Calculated properties

| Crystal | Symmetry | System | Theory | Remark | Result |
|---|---|---|---|---|---|
| reaction Ru(Me-amd)2(CO)2(g) + 2/5 (CH3)3CNH2(g) → Ru(s) + 16/5 CH3NHCHCH2(g) + 2 CO(g) + 3/5 N2(g) | - | Me-amd: N,N'-dimethylacetamidinate | optB88-vdW//rev-vdW-DF2 | this method missed its lab check, putting depositions too far uphill | ΔG at 300 °C with each gas at 1 bar -0.19 eV |
| amorphous In-Ga oxide (In:Ga = 1:2) | - | O atom (neighbours Ga at 1.88 Å (which has 4 O), Ga at 1.94 Å (4 O), In at 2.23 Å (6 O), In at 2.31 Å (6 O)), defect-free, quenched sample 3 | r2SCAN ΔSCF | not checked against measurements; a learned potential made the glass | core-electron binding energy shift ΔCEBE of O 1s from the O mean in the defect-free film 0.72 eV |
| diffusion of the pair of substitutional B and a vacancy on Si sites along the coincidence interface of tetragonal MoSi2(110) with Ta-terminated WC-type TaN(0001) | - | surface cell ratio 4:9, misorientation 0.1°, ε1 = 2.8% and ε2 = 2.5% in TaN | RPBE | the same calculation in r2SCAN missed its lab check; an idealized interface | defect segregation energy with respect to bulk MoSi<sub>2</sub> (negative = bound) -2.35 eV |
| amorphous Ga-Zn oxide (Ga:Zn = 1:2) | - | Zn atom (with a share of the trapped electrons; neighbours O at 1.93, 1.98 and 1.99 Å; nearest metal Ga at 2.47 Å; 1.51 Å from the defect) at an O vacancy (charge 0; the missing O was bonded to 1 Ga and 2 Zn; nearest metals Ga at 1.5 Å, Zn at 1.5 Å, Zn at 2.1 Å, Ga at 3.2 Å and Zn at 3.4 Å) | HSE06 on r2SCAN geometries | such values missed their lab check; a learned potential made the glass | ⁶⁷Zn quadrupolar coupling constant C_Q 10.3 MHz; quadrupolar asymmetry parameter η<sub>Q</sub> 0.28 |
| clean Co(0001) | - | Si atom (in SiH; bonded to H, and to 3 Co of the surface) of the adsorbed product of the step SiH2* → SiH* + H* (earlier: SiH4 dissociates at its bond to H, then the fragment gives H to the face), surface concentration Γ = 1.19 nm⁻² | r2SCAN ΔSCF on r2SCAN+rVV10 geometries | not checked against measurements; the product may have lower forms | Si 2p3/2 BE shift from Si with 4 bonded H neighbors in SiH<sub>4</sub> vapor (WF of the adsorbate-free surface added) -3.04 eV; initial-state Si 2p3/2 binding energy shift (vs. Si bound to 4 H in gaseous SiH<sub>4</sub>, work function of the adsorbate-free surface added) 1.28 eV; final-state (FS) term of the Si 2p3/2 CLS (ref. Si bound to 4 H in SiH<sub>4</sub> gas, adsorbate-free surface WF added) -4.32 eV |
| amorphous gallium zinc oxide with an atomic Ga:Zn ratio of 1:5 | - | Zn atom (bonded to 4 O; 3.49 Å from the defect) at interstitial H (charge -1; as H on metal; nearest metals Zn at 1.6 Å, Zn at 1.8 Å, Zn at 3.1 Å, Zn at 3.2 Å and Ga at 3.3 Å) | r2SCAN meta-GGA | not checked against measurements; a learned potential made the glass; usually not the lowest form at this charge; without the cell's charged background, about 0.2 eV higher per unit of positive charge; with the core hole its sign may differ | Zn 1s binding energy shift in the initial-state approximation, relative to the Zn mean in the pristine film -0.48 eV; change in the atom's initial-state Zn 1s binding energy on introducing the defect -0.02 eV |
| a free-standing (101) film of 8 cation layers cut from non-polar orthorhombic (Pbcn) HfO2 | - | indexed on a 4.9 × 5.7 × 5.2 Å cell, with 3 H2O taken up on each face per 41 Å² cell | PBEsol on r2SCAN+rVV10 geometries | the same calculation in r2SCAN+rVV10 missed its lab check; the bare film is only metastable | energy of adsorption on the initially bare film, per H<sub>2</sub>O (negative when energetically favoured) -1.475 eV |
| extra N atom at an interstitial site near the amorphous SiO<sub>2</sub>/amorphous InGaZnO<sub>4</sub> interface | - | 1.8 Å into the amorphous InGaZnO4 from interface 2, bonded to 1 Ga + 2 O at charge +3, bonded to 1 In + 1 O + 1 Si + 1 Zn at charge -1 | TASK | one site in one model; not converged with the cell's size; the same calculation in HSE06 missed its lab check | effective Hubbard correlation energy U of the defect at charge +2 -0.46 eV; effective Hubbard correlation energy U of the defect at charge +1 1.26 eV |
| Si<sub>3</sub>H<sub>8</sub> adsorbed on (112)-oriented, Si-terminated tetragonal MoSi<sub>2</sub> after prior adsorption of 14.5 F atoms/nm² | - | slab cell with a surface area of 1.24 nm² | RPBE//rev-vdW-DF2 | the same calculation in rev-vdW-DF2 missed its lab check on clean surfaces; the surface itself rearranges; the layer rearranges into a lower form than its reference; may include a further rebuilding of the surface | energy of adsorption (negative = exothermic) 0.30 eV; adsorption energy relative to that on the clean surface (positive = destabilized) 0.03 eV |
| CH<sub>2</sub>NH_ads → CH<sub>2</sub>N_ads + H_ads on aluminum-terminated Ni<sub>2</sub>Al<sub>3</sub>(10-11) | - | - | harmonic transition-state theory on RPBE//rev-vdW-DF2 | the surface itself rearranges | log10 of the forward rate constant in s⁻¹ at 200 °C -3.0; log10 of the forward rate constant in s⁻¹ at 300 °C -0.2; log10 of the forward rate constant in s⁻¹ at 400 °C 1.9; lg(k<sub>rev</sub>/s⁻¹) at 300 °C, site-normalised, unit coverages -1.1; log₁₀ of the surface reaction probability per collision from the gas phase at 300 °C -0.8 |
| amorphous gallium zinc oxide with an atomic Ga:Zn ratio of 2:1 | - | O atom (bonded to 2 Ga and 1 Zn; 2.94 Å from the defect) at an O vacancy (charge 0; the missing O was bonded to 2 Ga and 1 Zn; nearest metals Ga at 1.4 Å, Ga at 1.5 Å, Zn at 2.1 Å, Zn at 3.1 Å and Ga at 3.1 Å) | HSE06 on r2SCAN geometries | such values missed their lab check; a learned potential made the glass | ¹⁷O quadrupole coupling constant (C_Q) 4.49 MHz |
| oxygen vacancy with incorporated nitrogen near the interface between amorphous HfO<sub>2</sub> and the amorphous In<sub>2</sub>O<sub>3</sub> beneath it | - | z = 0.0 Å into amorphous HfO<sub>2</sub>, with z = 0 at interface 1 | HISS | one site in one model; a lower state of another sort isn't counted; a lower structure may be missing; the defect moves or rebonds away from this site; includes a wider rearrangement of the stack; its depth differs with its charge; not checked against measurements | N binding energy with E<sub>F</sub> at the valence band edge of a-In<sub>2</sub>O<sub>3</sub> (free-atom reference, positive = bound) 8.31 eV |
| bare rutile TiO2(110) | - | reaction Ti(tfac)2* + Htfac(g) → Ti(tfac)3* + H* (on O) (tfac = trifluoroacetylacetonate) at a top Ti atom (originally bonded to 5 O), 1.15 nm² cell | HSE06-D3(BJ)//r2SCAN+rVV10 | not checked against measurements; a state may be metastable; crowded by its periodic images; sensitive to the slab's thickness | reaction energy of the ligand uptake step -0.58 eV |
| non-crystalline InGaZnO<sub>4</sub> | - | O atom (bonded to 2 Ga and 2 Zn; 3.76 Å from the defect) at an O vacancy with one H 2.4 Å away (charge -1; as H on metal; the missing O was bonded to 3 In and 1 Ga; the metals nearest to the vacant site are Ga at 1.4 Å, In at 1.9 Å, In at 2.1 Å, In at 2.5 Å and Ga at 3.4 Å) | r2SCAN meta-GGA | such values missed their lab check; a learned potential made the glass; it may ionize in a larger cell; metals trap two of the electrons, and in HSE06 such forms are almost never as stable as charge +1; the sign means little, as η is near 1 | ¹⁷O quadrupole coupling constant (C_Q) 2.86 MHz; quadrupolar asymmetry parameter η<sub>Q</sub> 0.98 |
| near-interface V_O–F complex for Al-doped HfO<sub>2</sub>/SiO<sub>2</sub> on Si(001) | - | 0.5 Å into the amorphous SiO2 from interface 2, the first interface of SiO2 with HfO2 | HSE06 hybrid DFT | one site in one model; the passivant doesn't stay bonded at the defect; not checked against measurements | energy required to remove F as a free atom with E<sub>F</sub> at the center of the Si bandgap 5.15 eV; E<sub>b</sub> vs. free F atom (E<sub>F</sub> = E<sub>C</sub> of Si, positive if bound) 5.72 eV |
| Al<sub>2</sub>O<sub>3</sub> | - | Al recoil, structure: corundum, PKA coordination: 6 O, cell: 190 atoms, temperature: 0 K, recoil angle to [000-1]: ~3°, angle from head-on to a bonded neighbor: 61°, impact parameter: 0.2 Å (Al atom 3.8 Å ahead), recoil energy: 15.7 eV, one trajectory | RPBE on r2SCAN geometries | not checked against measurements | excess energy of the relaxed damaged cell over the undamaged cell 2.32 eV |
| (benzene)(1,3-cyclohexadiene)ruthenium adsorbed on bare Cu2O(111) | - | 0.81 intact molecules per nm² | r2SCAN+rVV10 | partly dissociated, with a bond stretched by over 18%; the surface is metastable, as it has a lower form | adsorbate net charge from Bader analysis 0.15 e; ΔE<sub>vac</sub> on adsorption -1.06 eV |
| atomic Al adsorbed on Al-terminated θ-CuAl2(001) precovered with 8.2 F per nm² | - | slab cell with a surface area of 1.83 nm² | r2SCAN+rVV10//rev-vdW-DF2 | the same calculation in rev-vdW-DF2 missed its lab check on clean surfaces; the surface itself rearranges; may include a further rebuilding of the surface; the clean surface's cell may differ in width | adsorption energy relative to that on the clean surface (positive = destabilized) 0.35 eV |
| glassy As<sub>2</sub>Se<sub>3</sub> | - | one Ar atom, guest in the most stable position of one cell, its centre 2.79 Å from the nearest atom of the empty glass, nearest guest–host pair Ar–Se at 3.57 Å | PBE0-D3(BJ) on r2SCAN+rVV10 geometries | not checked against measurements; a learned potential made the glass | E(host + dissolved gas) − E(host) − E(free gas) -0.18 eV |
| wurtzite ZnO alloyed with Be at 8.33% of the cation sites | - | uniform switching path through layered-hexagonal, (0001) film, ε<sub>biax</sub> = -1%, one quasirandom Zn<sub>44</sub>Be<sub>4</sub>O<sub>48</sub> cell | r2SCAN meta-GGA | not checked against measurements | polarization reversal barrier 281.7 meV per formula unit; reaction energy of polarization switching, E<sub>final</sub> − E<sub>initial</sub>, without dopant rearrangement 0.0 meV per formula unit; half the switched polarization along c 91.5 μC cm⁻² |
| clean (10-10)-oriented GaN surface | - | O atom (bonded to N and Ga of the surface) of adsorbed atomic O, surface concentration Γ = 1.01 nm⁻² | r2SCAN+rVV10 | - | adsorbate–surface O–N bond length 1.52 Å; adsorbate–surface O–Ga bond length 1.83 Å; vertical distance above the highest heavy atom of the adsorbate-free surface 1.2 Å |
| zinc-blende ZnSe | F-43m | lithium-lithium pair (Li<sub>Zn</sub>–Li<sub>Zn</sub>), charge 0, atom: Li with 3 Se at 2.43 to 2.45 Å, part of the defect | PBEsol ΔSCF on r2SCAN geometries | such values missed their lab check, which had only other elements | Li 1s core-level shift with respect to Li_Zn in the -1 charge state 1.06 eV |
| zincite (ZnO) | - | tin-fluorine pair (Sn<sub>Zn</sub>–F<sub>O</sub>), most favourable atomic arrangement for each defect charge | HSE06 hybrid DFT | not checked against measurements | lowest eigenvalue of the elastic dipole tensor in charge state +1, with the Fermi level at the VBM (positive for lattice expansion) 8.8 eV; second-largest principal value of the elastic dipole tensor P<sub>ij</sub> at q = +1 with the Fermi level at the valence band edge (positive sign for expansion) 10.6 eV; largest elastic dipole eigenvalue at charge +1, Fermi energy at the valence-band maximum (positive if the lattice expands) 14.3 eV |
| 2H-WSe<sub>2</sub> | - | substitutional zirconium on the tungsten site (Zr<sub>W</sub>), each chemical potential set to the energy per atom of the pure element | HSE06 hybrid DFT | a hybrid suits this metal reservoir poorly; not checked against measurements | defect formation energy of the -2 charge state for E<sub>F</sub> at the valence band edge -0.18 eV |
| gas-phase reaction Hf(N(CH3)2)3Cp + cyclo[OSiH2OSiH2] → Hf(OSiH2OSiH2(cyclo[CHCHCHCHCH]))(N(CH3)2)3 | - | second reactant: a molecular model of a siloxane ring of two Si; surface modeled: silica | ωB97X-D3(BJ) | - | reaction entropy change ΔS at 298 K and a pressure of 1 bar -142.7 J/(mol K); change in zero-point energy on reaction 0.1 kJ mol⁻¹ |
| cleavage of the Sc–N bond by aqueous OH⁻ in the ScCl<sub>2</sub>(H<sub>2</sub>O)-NHSc(OH)<sub>2</sub>(H<sub>2</sub>O) cluster model of ScN | - | with 3 extra water molecules treated explicitly, 1 mol L⁻¹ etchant, via hydrolysis | r2SCAN-D4/SMD//B3LYP-D4 | this method missed its lab check; the change with temperature is unreliable; the metal has fewer neighbors than in many solids, so may react far more easily than its film; the metal may hold too few waters; ωB97M-V's barriers on metals are below measured ones; forms with a further bridge, which can be much lower, were left out | log10(k<sub>Eyring</sub>/s⁻¹) per bond at 80 °C with 1 mol/L etchant 6.3 |
| gaseous Al(iBu)3 | - | name: triisobutylaluminium (TIBA) | G0W0@ωB97X-D3(BJ)//ωB97X-D3(BJ) | not checked against measurements | ionisation energy of occupied level 8, counted from the highest, degenerate levels grouped 14.2 eV; ionisation energy of occupied level 9, counted from the highest, degenerate levels grouped 14.8 eV; ionisation energy of occupied level 10, counted from the highest, degenerate levels grouped 15.1 eV; ionisation energy of occupied level 11, counted from the highest, degenerate levels grouped 15.7 eV; ionisation energy of occupied level 12, counted from the highest, degenerate levels grouped 18.5 eV; ionisation energy of occupied level 13, counted from the highest, degenerate levels grouped 21.4 eV |
| single Br atom on free-standing 1L h-BN with a four-atom vacancy of one N plus its three first neighbours | - | - | r2SCAN+rVV10 | barely checked against measurements; bonds of the sheet break open | energy relative to ½ Br<sub>2</sub>, at its deepest site -2.09 eV; energy of the most stable site referenced to the pristine-sheet adatom -2.73 eV |
| bixbyite Y<sub>2</sub>O<sub>3</sub> | - | substitutional zinc on the yttrium site (Zn<sub>Y</sub>), charge +1, spin 1, on the Y site with 6 O at a mean 2.28 Å, about C2 symmetry, nucleus: Y with 6 O at 2.21 to 2.34 Å, 2.34 Å from the atom with the most spin, mean of 2 alike | PBEsol on HSE06 geometries | a lower, rearranged state exists | atomic spin population (Voronoi partitioning) -0.006 electrons |
| amorphous 10:1:1 indium-gallium-zinc oxide | - | O atom (bonded to 1 In, 1 Ga and 1 Zn; to 2 In, 1 Ga and 1 Zn without the defect; 2.29 Å from the defect) at an O vacancy with one H 3.3 Å away (charge -1; as H on metal; the missing O was bonded to 2 Ga and 1 Zn; the metals nearest to the vacant site are Ga at 1.6 Å, In at 2.0 Å, Ga at 2.2 Å, Zn at 3.3 Å and In at 3.7 Å) | r2SCAN meta-GGA | such values missed their lab check; a learned potential made the glass; it may ionize in a larger cell; metals trap two of the electrons, and in HSE06 such forms are almost never as stable as charge +1; includes a lasting rearrangement of the glass | ¹⁷O quadrupole coupling constant (C_Q) -5.87 MHz; quadrupolar asymmetry parameter η<sub>Q</sub> 0.63 |
| the reaction Mo(acac)3* → Mo(acac)2* + acac* on Mo(110) precovered with 24.0 B per nm² | - | 1.75 nm² cell, acac: acetylacetonate | r2SCAN+rVV10//rev-vdW-DF2 | the same calculation in rev-vdW-DF2 missed its lab check on clean surfaces' barriers; the search may have missed a lower arrangement of the layer; DFT didn't follow the whole path | activation barrier relative to the adsorbed reactant 0.31 eV; apparent activation energy relative to the gas-phase reactant -1.60 eV |
| NH<sub>2</sub>/NH-bearing β-Si<sub>3</sub>N<sub>4</sub>(0001) (6.0 and 6.0 per nm² respectively) after 6.0 exchanges per nm² of NH<sub>2</sub> for Cl | - | one impact of a neutral 25 eV Ar atom, normal incidence at 0 K, aimed 0.1 Å off the highest Si, the path missing an Cl 1.7 Å above the top by 1.00 Å and an Si 0.1 Å below the top by 0.10 Å, when the force on the projectile is largest | PBEsol on r2SCAN geometries | not checked against measurements; one trajectory, not a mean | potential energy relative to the slab at rest and the projectile at infinity 8.57 eV |